Simulation summary

nickel replacing one host atom in the outermost plane of the platinum (111) surface / rev-vdW-DF2 / height of the nickel atom over the uppermost atoms of the pristine surface -0.15 Å / Ni displacement from the ideal lattice site 0.15 Å / shortest Ni–Pt distance 2.66 Å / Bader net atomic charge Q(Ni) 0.36 e / largest atomic displacement in the host lattice 0.03 Å
nickel replacing one host atom in the outermost plane of the rhodium (110) surface / rev-vdW-DF2 / height of the nickel atom over the uppermost atoms of the pristine surface -0.11 Å / Ni displacement from the ideal lattice site 0.11 Å / shortest Ni–Rh distance 2.49 Å / Bader net atomic charge Q(Ni) 0.13 e / largest atomic displacement in the host lattice 0.02 Å